Calculated properties

HSE06+D3 run on GeH3Cl (Cmc21), at 1 GPa finished: longest distance from Ge to its first shell of neighbours = 1.512 Å, change in volume = -11.00 %
DFT (r2SCAN) run on YNiGe2 (Cmcm) finished: longest distance from Ge to its first shell of neighbours = 2.491 Å
DFT (r2SCAN) run on VCoGe (Pnma) finished: longest distance from Ge to its first shell of neighbours = 2.600 Å
hybrid DFT (HSE06) run on wurtzite-stannite Cu₂HgGeS₄ finished: longest distance from Ge to its first shell of neighbours = 2.237 Å
DFT (r2SCAN) run on Cu₂CdGeS₂Te₂ (Ama2), +2.4% biaxial strain parallel to (100) finished: longest distance from Ge to its first shell of neighbours = 2.637 Å, strain normal to the (100) plane = -1.804 %
DFT (r2SCAN) run on ordered Sn₀.₅Ge₀.₅InP₂ (Fmm2), +1.5% biaxial strain parallel to (001) finished: longest distance from Ge to its first shell of neighbours = 2.372 Å, strain normal to the (001) plane = -2.269 %
DFT-PBEsol run on Ge₆TeSe₃S₂ (P1), -2% biaxial strain parallel to (001) finished: longest distance from Ge to its first shell of neighbours = 3.156 Å, strain normal to the (001) plane = 1.430 %
DFT (r2SCAN) run on Ge₇C (Pmm2), +1% biaxial strain parallel to (010) finished: longest distance from Ge to its first shell of neighbours = 2.518 Å, strain normal to the (010) plane = -0.380 %
DFT (r2SCAN) run on epsilon1-Cu₃Ge (Pmmn), +2.4% uniaxial deformation along [010] finished: longest distance from Ge to its first shell of neighbours = 2.683 Å, mean transverse strain = -0.820 %
DFT (r2SCAN) run on ordered Mn₈Sn₀.₅Ge₀.₅ (C2/m), +2.4% uniaxial deformation along [010] finished: longest distance from Ge to its first shell of neighbours = 2.643 Å, mean transverse strain = -0.787 %
DFT (r2SCAN) run on Ge₅Si₄C (Imm2) finished: longest distance from Ge to its first shell of neighbours = 2.399 Å
HSE06+D3 run on ordered Sn₀.₅Ge₀.₅S₀.₅Se₁.₅ (P2₁/m), +4.5% biaxial strain parallel to (100) finished: longest distance from Ge to its first shell of neighbours = 2.614 Å, strain normal to the (100) plane = -4.023 %